Calculated properties

NbO in Pm-3m was studied in r²SCAN, where its electrical resistivity at 300 K equals 18.4 μΩ cm. Experiment gives it a resistivity of 20 μΩ cm (300 K, approximate, NbOx with x 0.98 to 1.02).